Simulation summary

formula, space group, system, method, remark, result, observed
ordered VCoSi0.5Ge0.5, P-4m2, -, HSE06 hybrid DFT, -, density ρ 6.782 g/cc; average nearest-neighbor distance ⟨dNN⟩ 2.330 angstrom; average distance from Ge to its 4 nearest neighbors 2.354 angstrom; average distance from Si to its 4 nearest neighbors 2.318 angstrom, -
AlVO4, Cmcm, -, DD-r2SCANH, -, computed lowest direct bandgap 5.888 eV, -
cesium lead fluoride (Cs2PbF6), P-3m1, -, vdW-DF3-opt2, doubtful, orientationally averaged effective hole mass (harmonic average) 8.230 m_0, -
Hf-Ni compound HfNi3, Pm-3m, lattice fixed to that of HfIr3, optB88-vdW, -, computed energy band gap 0.0 eV, -
Cu1 In1 S1 Se1, Cc, -, HSE06 hybrid DFT, -, density ρ 5.192 g/cc; average nearest-neighbor distance ⟨dNN⟩ 2.402 angstrom; length of lattice vector a 8.046 angstrom; cell length b 8.049 angstrom; c-axis lattice parameter 6.995 angstrom; conventional-cell β 125.2 °, -
antiperovskite La3InO, Pm-3m, [110] axis strained uniaxially by +1.5%, SevenNet-l3i5 (machine-learned potential), -, lowest zone-centre optic mode frequency (negative when imaginary) 27.57 cm^-1, -
Sr5SeS3Te, Cm, -, r2SCAN meta-GGA, -, "relative permittivity εr (electronic contribution, averaged over directions) 4.595; directionally averaged long-wavelength refractive index 2.143", -
Ba3GaO5, I4/mcm, -, MACE-MPA-0 (machine-learned potential), -, K0 62 GPa, -
zirconium sulfide (Zr2S), P6_3/mmc, [0001] axis strained uniaxially by -1.5%, HSE06 hybrid DFT, -, computed energy band gap 0.0 eV, -
Mg4IrCuSn2, P-6m2, -, HISS, -, average DOS within approximately ±0.2 eV of the Fermi level 0.181 states/eV per atom, -
2H-silver aluminate, -, -, HISS, -, computed energy band gap 3.6 eV, "AgAlO2 (β, cristobalite type): band gap 2.95 eV"
AgCuIn, I4mm, "-4.5% biaxial strain in the (100) plane, other dimensions held", PET-MAD-S 1.6 (machine-learned potential), -, strain-induced change in total energy 46.35 meV atom⁻¹; average in-plane stress (tensile positive) -11.03 GPa, -
hafnium zirconium tin carbide (HfZrSnC), P-3m1, -, r2SCAN meta-GGA, -, ρph(300 K) along c 32.26 uOhm cm, -
Sc2TiGa, P4/mmm, -, SevenNet-l3i5 (machine-learned potential), -, K0 72 GPa, -
Y-Rh-Zn compound Y3RhZn2, P4/mmm, -, PET-OMat-S (machine-learned potential), -, enthalpy of formation -0.5 eV/atom, -
ordered Mg0.5Zn0.5O, P4/mmm, -, PBEsol+D3(BJ), -, V/N 9 A^3/atom, -